Computed values

Q: What does LDA give for YAgCuGa (F-43m)?
A: The electronic DOS in a window of about ±0.2 eV centered on the Fermi energy is 0.320 states/eV per atom and the Fermi velocity averaged over the Fermi surface is 7.187 10⁵ m/s.

Q: What does PBEsol give for Ag5Cu3 (Amm2) (+1.6% uniaxial strain along [010], other dimensions held) (remark: doubtful)?
A: The strain energy E_s is 1.988 meV/atom.

Q: What does r2SCAN+D3(BJ) give for C2H12F6N6Ti (C2/m) (+1.2% biaxial strain in the (001) plane) (remark: doubtful)?
A: The direction-averaged hole mass m_h (harmonic mean) is 2.288 m₀.

Task: estimate the rev-vdW-DF2 result for RbAsH4 (C2) (remark: doubtful: it includes the strain energy of another functional's geometry).
Answer: ΔE_f 0.1 eV/atom

Task: estimate the PBEsol result for Ag2ZnSnSTe3 (Cm).
Answer: V/N 29 Å3/atom

Task: estimate the mBJ result for SnSi2O6 (C222) (ε_biax = +1.2% in the (001) plane).
Answer: theoretical band gap 5.8 eV

Task: estimate the r²SCAN result for B2 CoSi (uniaxially strained by +1.6% along [001]).
Answer: Fermi velocity averaged over the Fermi surface 2.693 10⁵ m/s, spin polarization P close to the Fermi level -62.13 %, maximum atom-resolved spin moment 0.936 μ_B, strain energy E_s 2.041 meV/atom and axial stress under uniaxial loading (tensile positive) 3.395 GPa

Task: estimate the PET-OMat-S (machine-learned potential) result for Ir3Al3Si (R-3m).
Answer: bulk modulus 187 GPa

Task: estimate the r²SCAN result for Nb3HfO8 (Pmmm) (uniaxially strained by -2% along [100]).
Answer: lattice parameter a 2.960 Å, b lattice parameter 6.906 Å, c-axis length 6.990 Å, density 6.800 g/cm3, mean nearest-neighbour (NN) spacing 2.028 Å and smallest first-neighbour distance of hafnium 2.046 Å

Task: estimate the r²SCAN result for Na3P (Pm-3m).
Answer: elastic modulus C44 2.54 GPa, Poisson's ratio (Voigt–Reuss–Hill average) 0.296, longitudinal acoustic velocity (polycrystalline average) 4.838 km/s, shear sound speed (polycrystalline) 2.606 km/s and Debye temperature from elastic constants 250.6 K

Q: What does HSE06 give for CuInSi2O6 (R3) (+1% biaxial strain in the (0001) plane, other dimensions held)?
A: The mean nearest-neighbour (NN) spacing is 1.839 Å, the smallest first-neighbour distance of silicon is 1.779 Å and the longest Si bond length in the first coordination shell is 1.830 Å.

Task: estimate the HSE06 result for LuAgMo2O8 (P-3m1) (under 20 GPa pressure).
Answer: electron effective mass 1.35 m₀